Calculated properties

Task: estimate the r²SCAN result for Mg2 Pt3 Sc2 [R$\bar{3}$m].
Answer: lattice constant a 4.578 Å, lattice constant c 21.45 Å, density 9.258 g/cm³, mean distance to the nearest neighbour 2.699 Å, shortest distance from Pt to its first shell of neighbours 2.668 Å and longest distance from Pt to its first shell of neighbours 3.137 Å

Q: What does HSE06 give for Cd3 S3 Te1 Zn1 [P3m1] (P = 1 GPa)?
A: The lattice constant a is 4.161 Å, the lattice constant c is 13.78 Å, the density is 5.034 g/cm³, the mean distance to the nearest neighbour is 2.502 Å, the shortest distance from Cd to its first shell of neighbours is 2.517 Å and the longest distance from Cd to its first shell of neighbours is 2.801 Å.

Q: What does GGA-PBEsol give for As2 Fe1 Pd1 Sr1 [F222] ([001] axis strained uniaxially by +2.4%)?
A: The lattice constant a is 5.816 Å, the lattice constant b is 5.827 Å, the lattice constant c is 11.45 Å, the density is 6.841 g/cm³, the mean distance to the nearest neighbour is 2.614 Å and the shortest distance from Sr to its first shell of neighbours is 3.292 Å.

Task: estimate the r²SCAN result for In5GaP4Sb2 [Pmm2] (-0.8% biaxial strain in the (010) plane).
Answer: lattice constant a 4.296 Å, lattice constant b 4.241 Å, lattice constant c 17.99 Å, density 5.122 g/cm³, mean distance to the nearest neighbour 2.584 Å and shortest distance from P to its first shell of neighbours 2.442 Å

Experimentally, C2HgN2 (F1_1 type, I-42d) at ambient pressure has a = 9.71, c = 8.94 Å. Experimentally, C2HgN2 (tetragonal, I-42d) at ambient pressure has a density of 4 g/cm³ (298 K).
Q: What does HSE06+D3 give for C2HgN2 [I-42d] (at 2 GPa)?
A: The lattice constant a is 9.309 Å, the lattice constant c is 8.502 Å, the density is 4.555 g/cm³, the mean distance to the nearest neighbour is 1.330 Å, the shortest distance from N to its first shell of neighbours is 1.154 Å and the longest distance from N to its first shell of neighbours is 1.154 Å.

Task: estimate the HSE06 result for Cu2ZnCdGa2S6 [P1] (+1.2% biaxial strain in the (001) plane).
Answer: lattice constant a 6.744 Å, lattice constant b 6.744 Å, lattice constant c 6.650 Å, density 4.303 g/cm³, mean distance to the nearest neighbour 2.315 Å and shortest distance from Cd to its first shell of neighbours 2.484 Å

Q: What does GGA-PBEsol give for LuBiO4 [P2/c]?
A: The lattice constant a is 5.184 Å, the lattice constant b is 5.395 Å, the lattice constant c is 5.391 Å, the density is 9.870 g/cm³, the mean distance to the nearest neighbour is 2.100 Å and the β of the conventional cell is 91.53 °.

Q: What does r²SCAN give for Hf2 O9 Pb3 Sn1 [P4/mmm] (P = 1.5 GPa)?
A: The lattice constant a is 4.102 Å, the lattice constant c is 12.24 Å, the density is 10.00 g/cm³, the mean distance to the nearest neighbour is 2.210 Å and the mean distance from the Hf site to its 6 nearest neighbours is 2.051 Å.

Q: What does r²SCAN give for MgCdTe2 [P-3m1]?
A: The lattice constant a is 4.262 Å, the lattice constant c is 20.93 Å, the density is 5.931 g/cm³ and the mean distance to the nearest neighbour is 3.009 Å.

Task: estimate the r²SCAN result for SrCuS2 [Cmcm].
Answer: lattice constant a 4.150 Å, lattice constant b 19.41 Å, lattice constant c 4.582 Å, density 3.874 g/cm³ and mean distance to the nearest neighbour 2.418 Å

As measured, Fe3 Si1 (D0_3, Fm-3m) has a = 5.65 Å (powder XRD). As measured, Fe3 Si1 (Fm-3m) has a density of 7.24 g/cm³ (X-ray).
Task: estimate the GGA-PBEsol result for Fe3 Si1 [Fm$\bar{3}$m] (ISPIN = 1).
Answer: lattice constant a 5.495 Å, density 7.831 g/cm³ and mean distance to the nearest neighbour 2.379 Å

Task: estimate the HSE06 result for Cs1 Mn1 O4 Rb2 [I$\bar{4}$2m] (P = 0.5 GPa).
Answer: lattice constant a 6.707 Å, lattice constant c 7.654 Å, density 4.079 g/cm³, mean distance to the nearest neighbour 2.136 Å, shortest distance from Cs to its first shell of neighbours 3.184 Å and longest distance from Cs to its first shell of neighbours 3.861 Å

Task: estimate the r²SCAN+D3(BJ) result for C14H4S12 [P-1] (at 4 GPa).
Answer: lattice constant a 5.845 Å, lattice constant b 6.043 Å, lattice constant c 11.28 Å, density 2.411 g/cm³, mean distance to the nearest neighbour 1.433 Å and shortest distance from C to its first shell of neighbours 1.081 Å

Task: estimate the r²SCAN result for Al6 Ta1 V1 [Cmmm].
Answer: lattice constant a 5.364 Å, lattice constant b 16.08 Å, lattice constant c 8.380 Å, density 5.429 g/cm³, mean distance to the nearest neighbour 2.661 Å and shortest distance from V to its first shell of neighbours 2.631 Å

Task: estimate the r²SCAN result for ordered Hf$_{0.75}$Zr$_{0.25}$Ru [Pmmm].
Answer: lattice constant a 3.235 Å, lattice constant b 4.578 Å, lattice constant c 9.157 Å, density 12.62 g/cm³ and mean distance to the nearest neighbour 2.796 Å

Q: What does HSE06 give for Mg2CdS2Te [Cmc21]?
A: The lattice constant a is 12.78 Å, the lattice constant b is 7.285 Å, the lattice constant c is 6.836 Å, the density is 3.681 g/cm³, the mean distance to the nearest neighbour is 2.530 Å and the shortest distance from Te to its first shell of neighbours is 2.786 Å.

Q: What does r²SCAN give for Ta3Nb2VAs3P3 [C2] (+3% uniaxial strain along [001])?
A: The lattice constant a is 4.769 Å, the lattice constant b is 11.40 Å, the lattice constant c is 7.747 Å, the density is 9.177 g/cm³, the mean distance to the nearest neighbour is 2.533 Å and the shortest distance from As to its first shell of neighbours is 2.551 Å.

Task: estimate the r²SCAN result for Cr2 N4 Nb1 W4 Zr1 [I4mm] ([001] axis strained uniaxially by -2.4%).
Answer: lattice constant a 4.336 Å, lattice constant c 14.82 Å, density 12.87 g/cm³, mean distance to the nearest neighbour 2.103 Å, shortest distance from Cr to its first shell of neighbours 1.913 Å and longest distance from Cr to its first shell of neighbours 1.955 Å

Task: estimate the r²SCAN+D3(BJ) result for Mo1 Re1 S4 [Pmmn].
Answer: lattice constant a 3.143 Å, lattice constant b 12.29 Å, lattice constant c 5.509 Å, density 6.408 g/cm³ and mean distance to the nearest neighbour 2.379 Å

Task: estimate the GGA-PBEsol result for In1 Mn2 Rh3 [P4/mmm] ([001] axis strained uniaxially by +0.8%).
Answer: lattice constant a 3.042 Å, lattice constant c 9.290 Å, density 10.30 g/cm³, mean distance to the nearest neighbour 2.623 Å, shortest distance from In to its first shell of neighbours 2.760 Å and longest distance from In to its first shell of neighbours 3.178 Å

Q: What does r²SCAN+D3(BJ) give for Hf1 Se3 [Cmcm] (P = 1 GPa)?
A: The lattice constant a is 5.351 Å, the lattice constant c is 3.701 Å, the density is 7.429 g/cm³, the mean distance to the nearest neighbour is 2.528 Å and the mean distance from the Hf site to its 8 nearest neighbours is 2.744 Å.

Task: estimate the r²SCAN+rVV10 result for F2 H4 Ni1 O2 [C2/m].
Answer: lattice constant a 6.174 Å, lattice constant b 7.543 Å, lattice constant c 3.036 Å, density 3.167 g/cm³, mean distance to the nearest neighbour 1.249 Å and β of the conventional cell 100.1 °

Q: What does r²SCAN give for Cd4ZnSTe4 [R3m]?
A: The lattice constant a is 4.475 Å, the lattice constant c is 55.02 Å, the density is 5.521 g/cm³ and the mean distance to the nearest neighbour is 2.693 Å.

Experimentally, unstrained Au2 Ti1 (C11b, I4/mmm) has a = 3.419, c = 8.514 Å.
Q: What does GGA-PBEsol give for Au2 Ti1 [I4/mmm] (biaxially strained by -1.5% in the (110) plane)?
A: The lattice constant a is 3.413 Å, the lattice constant c is 8.372 Å, the density is 15.05 g/cm³, the mean distance to the nearest neighbour is 2.756 Å, the shortest distance from Ti to its first shell of neighbours is 2.756 Å and the longest distance from Ti to its first shell of neighbours is 2.806 Å.